First-principles data

We ran HSE06 on r2SCAN geometries on an O atom (bonded to 1 In and 2 Ga; 3.23 Å from the defect) at interstitial H (charge -1; as H on metal; nearest metals In at 1.9 Å, In at 2.1 Å, Ga at 3.1 Å, Zn at 3.3 Å and Zn at 3.5 Å) in low-density amorphous InGaZnO4 (5.24 g/cm³) (remark: such values missed their lab check; a learned potential made the glass; usually not the lowest form at this charge) and found that its C_Q(¹⁷O) is 5.55 MHz.

When an O atom (bonded to 2 In and 1 Ga at 1.81 to 2.11 Å) (the higher in coupling of 2 such) in amorphous In-Ga-Zn oxide (In:Ga:Zn = 1:2:1) (defect-free, quenched sample 2) is calculated with r2SCAN with semicore states (remark: such values missed their lab check; a learned potential made the glass), the C_Q(¹⁷O) is 5.52 MHz.

We ran r2SCAN on an O atom (bonded to 2 In and 1 Ga; 3.55 Å from the defect) at an O vacancy (charge +2; the missing O was bonded to 1 In, 1 Ga and 2 Zn; nearest metals Zn at 2.3 Å, Zn at 2.3 Å, Ga at 2.9 Å, Ga at 3.2 Å and In at 3.7 Å) in amorphous indium gallium zinc oxide with an atomic ratio of In:Ga:Zn = 4:2:3 (remark: such values missed their lab check; a learned potential made the glass; includes a lasting rearrangement of the glass) and found that its C_Q(¹⁷O) is 5.87 MHz and its quadrupolar asymmetry parameter ηQ is 0.69.

We ran HSE06 on r2SCAN geometries on an O atom (bonded to 1 In and 3 Zn at 1.94 to 2.13 Å) in amorphous indium gallium zinc oxide with an atomic ratio of In:Ga:Zn = 3:1:2 (non-defective cell, melt-quench realization 4) (remark: such values missed their lab check; a learned potential made the glass) and found that its C_Q(¹⁷O) is -1.87 MHz.

When an O atom (bonded to 2 In and 1 Zn; 1.83 Å from the defect) at interstitial H (charge -1; as a hydroxyl; nearest metals In at 2.5 Å, In at 2.8 Å, In at 2.8 Å, Ga at 2.8 Å and Zn at 2.9 Å) in amorphous indium gallium zinc oxide with an atomic ratio of In:Ga:Zn = 10:1:1 is calculated with r2SCAN (remark: such values missed their lab check; a learned potential made the glass; it may ionize in a larger cell; metals trap two of the electrons, and in HSE06 such forms are almost never as stable as charge +1; includes a lasting rearrangement of the glass), the C_Q(¹⁷O) is -3.56 MHz and the quadrupolar asymmetry parameter ηQ is 0.85.

We ran LAK on r2SCAN geometries on an O atom (bonded to 4 In; 3.31 Å from the defect) at an O vacancy holding one H (charge -1; as H on metal; the missing O was bonded to 1 Ga and 2 Zn; nearest metals In at 1.6 Å, In at 1.8 Å, Zn at 1.9 Å, Zn at 3.5 Å and In at 3.6 Å) in amorphous indium gallium zinc oxide with an atomic ratio of In:Ga:Zn = 5:1:3 (remark: such values missed their lab check; a learned potential made the glass; it may ionize in a larger cell; metals trap two of the electrons, and in HSE06 such forms are almost never as stable as charge +1) and found that its C_Q(¹⁷O) is 2.59 MHz.

When an O atom (bonded to 3 In and 1 Zn; 1.57 Å from the defect) at interstitial H (charge +1; as a hydroxyl; nearest metals Zn at 2.4 Å, Zn at 2.6 Å, In at 2.6 Å, In at 2.8 Å and In at 3.0 Å) in amorphous In-Zn mixed oxide with a molar In-to-Zn ratio of 1:1 is calculated with r2SCAN (remark: such values missed their lab check; a learned potential made the glass), the C_Q(¹⁷O) is 2.49 MHz and the quadrupolar asymmetry parameter ηQ is 0.86.

We ran r2SCAN on an O atom (bonded to 1 Ga and 2 Zn; 2.59 Å from the defect) at interstitial H (charge -1; as a hydroxyl; nearest metals Zn at 2.1 Å, Zn at 2.3 Å, Ga at 2.3 Å, In at 2.7 Å and In at 3.0 Å) in amorphous indium gallium zinc oxide with an atomic ratio of In:Ga:Zn = 2:1:1 (remark: such values missed their lab check; a learned potential made the glass; it may ionize in a larger cell; metals trap two of the electrons, and in HSE06 such forms are almost never as stable as charge +1; the sign means little, as η is near 1) and found that its C_Q(¹⁷O) is 4.66 MHz and its quadrupolar asymmetry parameter ηQ is 0.98.

We ran HSE06 on r2SCAN geometries on an O atom (bonded to 1 Ga and 3 Zn; 3.99 Å from the defect) at an O vacancy holding one H (charge +1; as H on metal; the missing O was bonded to 1 In and 2 Ga; nearest metals Ga at 1.8 Å, In at 2.1 Å, Ga at 2.8 Å, Ga at 3.2 Å and Ga at 3.2 Å) in amorphous indium gallium zinc oxide with an atomic ratio of In:Ga:Zn = 1:3:2 (remark: such values missed their lab check; a learned potential made the glass) and found that its C_Q(¹⁷O) is 3.09 MHz.

When an O atom (bonded to 3 Ga; 3.01 Å from the defect) at interstitial H (charge +1; as a hydroxyl; nearest metals Zn at 2.5 Å, Zn at 2.5 Å, Zn at 2.5 Å, Zn at 2.9 Å and Ga at 2.9 Å) in amorphous Ga-Zn mixed oxide with a molar Ga-to-Zn ratio of 1:2 is calculated with HSE06 on r2SCAN geometries (remark: such values missed their lab check; a learned potential made the glass), the C_Q(¹⁷O) is 4.86 MHz.

We ran r2SCAN on an O atom (bonded to 1 In, 2 Ga and 1 Zn at 1.89 to 2.44 Å) in amorphous indium gallium zinc oxide with an atomic ratio of In:Ga:Zn = 1:1:2 (non-defective cell, melt-quench realization 4) (remark: such values missed their lab check; a learned potential made the glass) and found that its C_Q(¹⁷O) is 5.27 MHz and its quadrupolar asymmetry parameter ηQ is 0.23.

When an O atom (bonded to 3 In; 2.93 Å from the defect) at an O vacancy holding one H (charge +1; as H on metal; the missing O was bonded to 1 In and 3 Zn; nearest metals Zn at 2.0 Å, Zn at 2.1 Å, Zn at 2.4 Å, In at 2.5 Å and In at 3.0 Å) in amorphous indium gallium zinc oxide with an atomic ratio of In:Ga:Zn = 3:1:1 is calculated with LAK on r2SCAN geometries (remark: such values missed their lab check; a learned potential made the glass), the C_Q(¹⁷O) is 4.22 MHz.

We ran HSE06 on r2SCAN geometries on an O atom (bonded to 2 In, 1 Ga and 1 Zn at 1.88 to 2.28 Å) in amorphous In-Ga-Zn oxide (In:Ga:Zn = 2:3:1) (defect-free, quenched sample 2) (remark: such values missed their lab check; a learned potential made the glass) and found that its C_Q(¹⁷O) is -3.07 MHz.

When an O atom (bonded to 1 In, 1 Ga and 1 Zn; 2.91 Å from the defect) at an O vacancy (charge +2; the missing O was bonded to 2 In and 1 Zn; nearest metals In at 2.3 Å, In at 2.6 Å, Zn at 2.8 Å, Ga at 2.9 Å and Ga at 3.4 Å) in amorphous indium gallium zinc oxide with an atomic ratio of In:Ga:Zn = 3:2:1 is calculated with HSE06 on r2SCAN geometries (remark: such values missed their lab check; a learned potential made the glass), the C_Q(¹⁷O) is 5.01 MHz.

We ran LAK on r2SCAN geometries on an O atom (bonded to 3 Ga; 3.60 Å from the defect) at interstitial H (charge +1; as a hydroxyl; nearest metals Ga at 2.5 Å, Ga at 2.6 Å, Ga at 2.9 Å, Ga at 3.0 Å and Ga at 3.3 Å) in amorphous Ga2O3 (remark: such values missed their lab check; a learned potential made the glass) and found that its C_Q(¹⁷O) is 4.53 MHz.

We ran HSE06 on r2SCAN geometries on an O atom (bonded to 1 In and 3 Zn; 3.11 Å from the defect) at interstitial H (charge -1; as a hydroxyl; nearest metals Zn at 2.3 Å, In at 2.6 Å, In at 2.8 Å, Zn at 2.9 Å and In at 2.9 Å) in amorphous indium gallium zinc oxide with an atomic ratio of In:Ga:Zn = 5:1:6 (remark: such values missed their lab check; a learned potential made the glass; it may ionize in a larger cell; metals trap two of the electrons, and in HSE06 such forms are almost never as stable as charge +1) and found that its C_Q(¹⁷O) is -3.34 MHz.

We ran HSE06 on r2SCAN geometries on an O atom (bonded to 3 In; to 4 In without the defect; 2.97 Å from the defect) at an O vacancy holding one H (charge +1; as H on metal; the missing O was bonded to 3 In; nearest metals In at 1.6 Å, In at 2.2 Å, In at 2.4 Å, In at 3.1 Å and In at 3.8 Å) in non-crystalline In2O3 (remark: such values missed their lab check; a learned potential made the glass; includes a lasting rearrangement of the glass) and found that its C_Q(¹⁷O) is 4.06 MHz.

When an O atom (bonded to 2 In and 1 Ga; 3.37 Å from the defect) at an O vacancy holding one H (charge -1; as H on metal; the missing O was bonded to 1 In and 2 Ga; nearest metals Ga at 1.7 Å, Ga at 1.9 Å, In at 2.0 Å, In at 3.2 Å and Ga at 3.2 Å) in amorphous In-Ga mixed oxide with a molar In-to-Ga ratio of 3:1 is calculated with HSE06 on r2SCAN geometries (remark: such values missed their lab check; a learned potential made the glass; it may ionize in a larger cell; metals trap two of the electrons, and in HSE06 such forms are almost never as stable as charge +1), the C_Q(¹⁷O) is 4.07 MHz.

We ran LAK on r2SCAN geometries on an O atom (bonded to 2 Ga and 1 Zn; 2.50 Å from the defect) at an O vacancy holding one H (charge +1; as H on metal; the missing O was bonded to 3 Ga; nearest metals Ga at 1.8 Å, Ga at 2.0 Å, Ga at 2.3 Å, Zn at 3.2 Å and Ga at 3.3 Å) in amorphous Ga-Zn oxide (Ga:Zn = 2:1) (remark: such values missed their lab check; a learned potential made the glass) and found that its C_Q(¹⁷O) is 5.16 MHz.

We ran r2SCAN on an O atom (bonded to 2 In and 2 Zn; 3.72 Å from the defect) at interstitial H (charge -1; as a hydroxyl; nearest metals Ga at 2.5 Å, Zn at 2.6 Å, Zn at 2.6 Å, In at 2.6 Å and Zn at 2.7 Å) in amorphous indium gallium zinc oxide with an atomic ratio of In:Ga:Zn = 1:1:4 (remark: such values missed their lab check; a learned potential made the glass; it may ionize in a larger cell; metals trap two of the electrons, and in HSE06 such forms are almost never as stable as charge +1) and found that its C_Q(¹⁷O) is -3.12 MHz and its quadrupolar asymmetry parameter ηQ is 0.77.

When an O atom (bonded to 4 In; 3.28 Å from the defect) at an O vacancy (charge 0; the missing O was bonded to 3 In; nearest metals In at 1.8 Å, In at 2.0 Å, In at 2.0 Å, Ga at 3.2 Å and In at 3.6 Å) in amorphous In-Ga mixed oxide with a molar In-to-Ga ratio of 1:1 is calculated with HSE06 on r2SCAN geometries (remark: such values missed their lab check; a learned potential made the glass), the C_Q(¹⁷O) is 1.79 MHz.

We ran HSE06 on r2SCAN geometries on an O atom (bonded to 3 Ga; 3.04 Å from the defect) at an O vacancy holding one H (charge -1; as H on metal; the missing O was bonded to 3 Ga; nearest metals Ga at 1.5 Å, Ga at 1.7 Å, Ga at 2.1 Å, Ga at 3.2 Å and Ga at 3.4 Å) in amorphous Ga-Zn mixed oxide with a molar Ga-to-Zn ratio of 5:1 (remark: such values missed their lab check; a learned potential made the glass; metals trap two of the electrons, and in HSE06 such forms are almost never as stable as charge +1) and found that its C_Q(¹⁷O) is 4.84 MHz.

When an O atom (bonded to 1 In and 3 Zn at 1.95 to 2.40 Å) in amorphous indium gallium zinc oxide with an atomic ratio of In:Ga:Zn = 2:1:2 (non-defective cell, melt-quench realization 2) is calculated with r2SCAN (remark: such values missed their lab check; a learned potential made the glass), the C_Q(¹⁷O) is 2.59 MHz and the quadrupolar asymmetry parameter ηQ is 0.69.

When an O atom (bonded to 2 In and 1 Zn; 1.54 Å from the defect) at interstitial H (charge +1; as a hydroxyl; nearest metals Zn at 2.4 Å, Zn at 2.4 Å, In at 2.7 Å, In at 2.8 Å and In at 2.8 Å) in amorphous indium gallium zinc oxide with an atomic ratio of In:Ga:Zn = 2:1:3 is calculated with r2SCAN (remark: such values missed their lab check; a learned potential made the glass), the C_Q(¹⁷O) is 4.16 MHz and the quadrupolar asymmetry parameter ηQ is 0.67.